DFT results

r2SCAN+D4 gives Al5BN3As3 (P3m1) a DOS near EF (about ±0.4 eV) of 0.074 states/eV per atom.
r2SCAN meta-GGA gives a neutral Hg vacancy (site 2 of 2) in CdHg3S2Te2 (Amm2) (32-atom cell) a theoretical largest energy gap near the Fermi level of 0.206 eV and a theoretical occupied-unoccupied gap of 0.206 eV.
rVV10 predicts that ZrSnS3Se (Pmn21) has a G_VRH of 16.67 GPa, a Young's modulus E in the Hill approximation of 43.25 GPa and a Voigt-Reuss-Hill Poisson ratio ν_VRH of 0.297.
DFT (PBEsol) predicts that Sr substituting for Ba in Ba4O3 (P-43m) (1 in 16) has a substitution energy E_sub of -0.1 eV.
r2SCAN meta-GGA gives Ba4SrTa4O15 (P-3m1) a formation enthalpy of -3.3 eV/atom.
DFT (PBEsol) gives a PbN3Br(010) slab (Pnma) (6.3 Å thick film) an E_vac − E_CBM of 3.7 eV.
r2SCAN meta-GGA gives Hf2IrSi2 (Immm) a unit-cell parameter a of 3.768 Å, a lattice parameter b of 5.284 Å, a cell length c of 8.153 Å, a ρ of 12.38 g/cc, a nearest-neighbor distance averaged over all atoms of 2.540 Å and a minimum nearest-neighbour distance of 2.366 Å.
MACE-MPA-0 (machine-learned potential) gives a Ba2Ti3Se8(110) slab (C2/m) (19.8 Å thick film) a surface formation energy of 0.2 J/m².
MACE-MPA-0 (machine-learned potential) gives ZrV2Mn (Immm) a V/N of 15 Å3/atom.
r2SCAN meta-GGA predicts that Ta3TiV6W2 (R3m) has a DOS near EF (about ±0.4 eV) of 1.071 states/eV per atom and a formation energy referenced to the R-3m phases of Ta2V3W and Ti2V3W of 1.891 meV/atom.
r2SCAN meta-GGA gives the (100) surface of YCuOSe (P4/nmm) (7.7 Å film) an E_vac − E_CBM of 2.3 eV.
HSE12s gives ScZr2Au6 (C2/m) a theoretical band gap of 0.0 eV.
DFT (PBEsol) gives a SrGa2Si2(11-20) slab (P-3m1) (8.4 Å thick film) a surface formation energy of 0.7 J/m².
DFT (PBEsol) predicts that NbCoNi3Ag (R3m) has a DOS near EF (about ±0.4 eV) of 0.904 states/eV per atom, a formation energy referenced to the F-43m phases of NbCo4Ag and NbNi4Ag of 8.719 meV/atom, a G_VRH of 107.6 GPa, a Young's modulus E in the Hill approximation of 278.7 GPa, a highest Gamma-point phonon wavenumber of the calculated cell of 408.1 cm-1 and a Voigt-Reuss-Hill Poisson ratio ν_VRH of 0.295.
r2SCAN+SOC gives the (100) surface of Nb8Au (I4/mmm) (9.7 Å film) (remark: doubtful: it includes the strain energy of another functional's geometry) a surface formation energy of 2.9 J/m².
vdW-DF-C09 gives a neutral S-on-Mo antisite (site 2 of 2) in VMo2NbS8 (Cm) (24-atom simulation cell, with respect to the elemental phases) (remark: doubtful: it includes the strain energy of another functional's geometry) an E_f of 4.4 eV.
PET-OMat-S (machine-learned potential) gives a neutral Zn-site vacancy in ordered Mg0.5Zn0.5S (I-42d) (32-atom simulation cell, with respect to the elemental phases) an E_f of 4.4 eV.
r2SCAN meta-GGA gives Ge-site Sb (next to 1 S) in SnGe3S2Te2 (Pm) (1/12 substitution) (remark: doubtful: it includes the strain energy of another functional's geometry) a substitution energy E_sub of 0.7 eV.
HSE06 hybrid DFT gives CaZnSbH (R3m) a theoretical largest energy gap near the Fermi level of 0.833 eV and a theoretical occupied-unoccupied gap of 0.833 eV.
PET-OMat-S (machine-learned potential) predicts that Ni-site Li (site 1 of 2) in CoPt3Ni2Si6 (P4mm) (1/8 substitution) has a substitution energy E_sub of 1.1 eV.
PBEsol+SOC predicts that a Ru3Co(0001) slab (P63/mmc) (4.2 Å thick film) has a vacuum work function of 5.2 eV.
DFT (PBEsol) predicts that a neutral Sb-on-Pd antisite (next to 3 Mg, 7 Pd and 2 Sb) in MgPd4Sb (C2/m) (supercell size: 36 atoms) has a mean outward displacement of first-shell atoms from the defect site of 0.062 Å and a maximum change in position of a host atom of 0.257 Å.
SG4 gives a Pd2AuSn4(110) slab (C2/m) (7.5 Å thick film) (remark: doubtful) a DOS near EF (about ±0.2 eV) of 0.504 states/eV per atom.
HSE06 hybrid DFT gives Ti2GaC (R3m) a DOS near EF (about ±0.4 eV) of 0.258 states/eV per atom, a G_VRH of 120.8 GPa, a Young's modulus E in the Hill approximation of 286.7 GPa, an elastic stiffness coefficient c11 of 343.6 GPa, an elastic stiffness coefficient c12 of 73.69 GPa and an elastic stiffness coefficient c13 of 60.12 GPa.
HSE06 hybrid DFT gives Ga2BP3 (Cm) a CBM effective mass of 0.31 m₀.
r2SCAN meta-GGA predicts that Cu2ZnSnSe4 (I-42m) has a unit-cell parameter a of 5.690 Å and a cell length c of 11.43 Å. In the lab, it shows a = 5.688, c = 11.341 Å (stannite, 300 K).
r2SCAN meta-GGA gives Sn3Ge7C2 (Cm) a DOS near EF (about ±0.4 eV) of 0.145 states/eV per atom.
MS0 gives Cu-site Pd (13-fold site) in Ni2Cu7 (P-62m) (x_Pd = 7.14%) a DOS near EF (about ±0.4 eV) of 0.628 states/eV per atom.
DFT (PBEsol) predicts that a neutral V vacancy in FeVO4 (Imma) (24-atom cell) has a mean outward displacement of first-shell atoms from the defect site of 0.214 Å and a maximum change in position of a host atom of 0.298 Å.
MS1 gives a neutral Ti-on-Ru antisite (next to 8 Ti) in Ti2Ru3IrAl2 (P4/mmm) (32-atom simulation cell, with respect to the elemental phases) (remark: doubtful: it includes the strain energy of another functional's geometry) an E_f of 2.3 eV.
DFT-LDA predicts that a BaAuGe2(100) slab (Cmcm) (11.8 Å thick film) (remark: doubtful: it includes the strain energy of another functional's geometry) has a surface formation energy of 1.0 J/m².
BEEF-vdW predicts that a neutral Cd-site vacancy (site 1 of 2) in Cd2SnGeAs4 (I-4) (32-atom simulation cell, with respect to the elemental phases) (remark: doubtful) has an E_f of 1.9 eV.